| Compound | Space group | System | Method | Result |
|---|---|---|---|---|
| Ti₂WAl₃ | Cmmm | - | PBEsol | DOS near EF (about ±0.2 eV) 0.664 states/eV per atom; Hill shear modulus 70.66 GPa; aggregate Young's modulus Y (VRH) 182.0 GPa; ħω_p (directional average) 4.411 eV; orientationally averaged ρλ figure of merit 11.09 10⁻¹⁶ Ω m²; Hill-averaged Poisson ratio 0.288 |
| Zr₄In₂BO | P3̄m1 | - | LDA | DOS near EF (about ±0.2 eV) 0.501 states/eV per atom |
| LuIn₂Te₂S₂ | Cm | - | PBEsol | heat of formation -0.78 eV per atom |
| Ti₃Ir₂In₃ | P6̄2m | - | MS2 | DOS near EF (about ±0.2 eV) 0.350 states/eV per atom |
| InGaZnO₄ (indium gallium zinc oxide) | R3m | at 10 GPa | r2SCAN | volumetric strain -4.836 % |
| RuAu₃ | Cmmm | - | PBEsol | DOS near EF (about ±0.2 eV) 0.743 states/eV per atom; mean Fermi velocity ⟨vF⟩ 3.749 10⁵ m/s; Hill shear modulus 57.12 GPa; aggregate Young's modulus Y (VRH) 156.9 GPa; ħω_p (directional average) 5.082 eV; orientationally averaged ρλ figure of merit 10.68 10⁻¹⁶ Ω m² |
| Cd₂Fe₃Si | R3̄m | +0.8% biaxial strain in the (0001) plane | PBEsol | volume per atom 13.9 Å³ per atom |
| Ga5As2Sb3 | Imm2 | on the lattice of Al5As2Sb3 | r2SCAN | ⟨dNN⟩ 2.540 Å; average of the 4 shortest interatomic distances from the Ga site 2.590 Å |